Within HSE06, Sc3YAl2N6 (Pmm2) is found to have a computed band gap of 1.54 eV. La2YAl3O9 (P-3m1) was studied in GGA-PBE, where its computed smallest direct gap equals 3.496 eV.